wolfram [Im-3m, #229], Hf randomly substituted for W, concentration of 12.0 per 100 host sites; GGA-PBEsol; typical d_NN(Hf–Hf) 2.98 Å; typical separation of Hf from its nearest W neighbour 2.75 Å; typical d_NN(W–W) 2.70 Å